Simulation summary

compound; space group; theory; shortest distance from Ag to its first shell of neighbours [Å]; longest distance from Ag to its first shell of neighbours [Å]
AgBSe2; Cc; DFT (r2SCAN); 2.622; 2.850
Ba2Cu3AgO4; C2/m, no. 12; DFT (r2SCAN); 2.094; 2.094
Ag2CdSiSe3Te; Cm, no. 8; hybrid DFT (HSE06); 2.659; 2.781